Be2BO3H [R-3c] by DFT (PBEsol) => directionally averaged hole effective mass (harmonic mean) 1.439 m_e
rhombohedral NbSi4C5 [R3m, No. 160] by MACE-MPA-0 (machine-learned potential) => elastic stiffness coefficient c44 81.68 GPa, Hill-averaged Poisson ratio 0.275, longitudinal wave velocity of the polycrystalline aggregate 9.267 km s⁻¹, S-wave velocity of the polycrystalline material 5.162 km s⁻¹, Debye temperature derived from elastic moduli 761.0 K
rhombohedral In3Ga4P6As [R3m, No. 160], +3% biaxial strain parallel to (0001), zero out-of-plane strain by DFT (PBEsol) => directionally averaged hole effective mass (harmonic mean) 0.304 m_e, strain energy Es 20.35 meV per atom, average in-plane stress (σxx + σyy)/2 (tensile > 0) 4.576 GPa
cubic Pd3Cd7 [Im-3m, No. 229] by HSE06 hybrid DFT (remark: doubtful) => DOS near EF (about ±0.4 eV) 0.313 states/eV per atom
rhombohedral MgZn4S2Se3 [R3m, No. 160] by DFT (PBEsol) => calculated electronic band gap 1.50 eV
rhombohedral Ba2SrTa2O8 [R-3m, No. 166], at the lattice parameters of Ba2SrV2O8 by HSE06 hybrid DFT => CBM effective mass 0.43 m_e
rhombohedral CuScSeTe [R3m, No. 160], under uniaxial strain of -3% in the [11-20] direction by r2SCAN meta-GGA => unit-cell parameter a 4.357 angstrom, unit cell dimension c 20.07 angstrom, density ρ 4.867 g cm⁻³, mean distance to the closest neighbouring atom 2.567 angstrom, smallest first-neighbour distance of selenium 2.542 angstrom, distance from selenium to the furthest atom in its first coordination sphere 2.643 angstrom
trigonal Sc2AuIn3 [P3m1, No. 156] by DFT (PBEsol) => DOS near EF (about ±0.2 eV) 0.289 states/eV per atom
trigonal Sn2TiSSe5 [P3m1, No. 156] by r2SCAN+rVV10 => B0 34 GPa
V3Se [I-42m], +3% uniaxial strain along [001] by HISS => calculated electronic band gap 0.00 eV
rhombohedral HfSeCl2 [R3m, No. 160] by DFT (PBEsol) => directionally averaged hole effective mass (harmonic mean) 0.638 m_e
monoclinic YScTe4 [C2, No. 5] by mBEEF => calculated electronic band gap 0.00 eV
tetragonal Pt4Au2InGa [P4/mmm, No. 123] by r2SCAN meta-GGA => volume 16.2 Å³ per atom
monoclinic ordered Cd0.8Hg0.2O [C2/m, No. 12] by AM05 => volume 13.3 Å³ per atom
rhombohedral InGa3BAs5 [R3m, No. 160] by vdW-DF-cx => DOS near EF (about ±0.2 eV) 0.029 states/eV per atom
triclinic HfTiZr2O2 [P1, No. 1] by MACE-MPA-0 (machine-learned potential) => B0 179 GPa
cubic RhNi7 [Fm-3m, No. 225] by DFT-LDA => volume 10.5 Å³ per atom
FeSnAl [I4mm] by WC (remark: doubtful: it includes the strain energy of another functional's geometry) => enthalpy of formation 0.05 eV/atom
tetragonal TiRh [P4/mmm, No. 123], [001] axis strained by +3%, remaining dimensions unchanged by HSE06 hybrid DFT => Fermi velocity averaged over the Fermi surface 5.715 10⁵ m/s
tetragonal Mn2Au10AlIn [I4/mmm, No. 139], FM spin arrangement by BEEF-vdW (remark: doubtful: it relaxed to a cell whose proportions differ from the given one's by over 8%) => volume 19.6 Å³ per atom
Ti5Co4Ag [P4/mmm] by PBEsol+DMFT => max. long-lived d moment (PM state) 0.410 μB, largest unscreened (instantaneous) d-shell local moment 1.688 μB, QP mass enhancement 1.511
triclinic C7H11NO5 [P-1, No. 2], under uniaxial strain of -2% in the [010] direction by DFT-LDA => calculated smallest direct gap 2.694 eV
V6Ru7 [R-3m], -1.5% uniaxial strain along [0001] by r2SCAN meta-GGA => mean transverse normal strain 0.595 %
V2RhPt [Cmmm] by MACE-MPA-0 (machine-learned potential) => lowest zone-center optical phonon frequency (negative if imaginary) 83.23 cm-1
trigonal NbPt3S4Se4 [P3m1, No. 156], P = 1 GPa by rev-vdW-DF2 => volume 19.6 Å³ per atom
vacancy-ordered double perovskite K2SnI6 [Fm-3m, No. 225] by r2SCAN meta-GGA => enthalpy of formation -1.11 eV/atom
trigonal Pt2Co5Ni3 [P3m1, No. 156], P = 5 GPa by DFT (PBEsol) => volumetric change -1.981 %
trigonal Pd4CuIn5 [P3m1, No. 156], (0001) plane strained biaxially by -1% by r2SCAN meta-GGA => DOS near EF (about ±0.2 eV) 0.413 states/eV per atom, strain energy Es 0.648 meV per atom, average in-plane stress (σxx + σyy)/2 (tensile > 0) -0.585 GPa
monoclinic As2Sb2Se3Te3 [Pm, No. 6] by SG4 => DOS near EF (about ±0.2 eV) 0.159 states/eV per atom
Fe4PtNi3 [C2/m] by r2SCAN meta-GGA => net magnetic moment μ 1.72 μ_B/atom
PtNi3Si2 [P-6m2], at 4.5 GPa by SevenNet-0 (machine-learned potential) => volume 11.9 Å³ per atom
trigonal CaZn2O3 [P3m1, No. 156] by DFT (PBEsol) => CBM effective mass 0.23 m_e